Computed values

r²SCAN gives Pd3Au2Bi [P-3m1, #164] an average volume per atom of 18 Å^3/atom. r²SCAN predicts that TlPt2S3 [P-3m1, #164] has a S release energy relative to solid S of 0.65 eV per S atom and a first-step mass loss due to S release of 2.3 %. r²SCAN predicts that CaBeAs2 [Fmm2, #42] has an average volume per atom of 19 Å^3/atom. r²SCAN predicts that Th3GeSi [Cmmm, #65] has an average volume per atom of 26 Å^3/atom. r²SCAN gives SrMg3H8 [Pm-3m, #221] a ΔEf of -0.2 eV per atom. r²SCAN gives PbAl2O5 [Cmcm] a ΔEf of -2.3 eV per atom. r2SCAN+U gives ZnMn11O16 [C222] (remark: the magnetic order is undecided) a magnetic moment of 0.2 μB per atom. r2SCAN+rVV10 gives AgIn2Te3I [P1, #1] a ΔEf of -0.4 eV per atom. r²SCAN predicts that Gd3Ag4Cd2 [Amm2, #38] has a crystallographic density Dx of 9.03 g/cm3, an energy above the convex hull of competing phases of 11 meV atom⁻¹, an atomisation energy per atom of 3.14 eV per atom and an electronic DOS g(EF) of 0.66 per eV per atom. r²SCAN gives GeSi2Se6 [C2/c] a magnetic moment of 0.0 μB per atom. HSE06 gives silicon (Si) a theoretical bandgap energy of 1.1 eV. When it is measured, the band gap is 1.11 eV (diamond, 298 K). r²SCAN predicts that Ti6Bi2P [P-62m] has a crystallographic density Dx of 7.46 g/cm3, an energy above the convex hull of competing phases of -1 meV atom⁻¹, an atomisation energy per atom of 4.56 eV per atom and an electronic DOS g(EF) of 0.91 per eV per atom. r²SCAN predicts that CaNi4P3 [P4/mmm, #123] has a crystallographic density Dx of 5.80 g/cm3, an energy above the convex hull of competing phases of 26 meV atom⁻¹, an atomisation energy per atom of 4.61 eV per atom and an electronic DOS g(EF) of 0.59 per eV per atom. r²SCAN predicts that CaMnBi2 [P4/nmm, #129] has a theoretical bandgap energy of 0.0 eV. In experiments on CaMnBi2 (P4/nmm), the band gap is 0 eV (a metal, no gap). r²SCAN predicts that Zr5NiSb3 [P63/mcm, #193] has a compression modulus of 124 GPa. r²SCAN gives GdAuTe2 [P3m1] a crystallographic density Dx of 8.10 g/cm3, an energy above the convex hull of competing phases of 89 meV atom⁻¹ and an atomisation energy per atom of 3.97 eV per atom.